compound & case & method & remark & core-level Ni 2p3/2 binding energy (from the Fermi level, calibrated to one measured line) [eV] \\
\hline
clean NiSi(010) (Pnma setting, b the shortest axis) & surface Ni atom (bonded to 4 Si, and to N of the adsorbate; 0.1 Å above the adsorbate-free surface's top heavy atom) beside intact adsorbed benzotriazole, areal coverage of 0.89 per square nanometer & RPBE ΔSCF on r2SCAN+rVV10 geometries & its lab check passed, but had no case like this; the thin slab distorts; the surface is metastable, as it has a lower form; its calibration, in a metal, may not carry over & 852.88 \\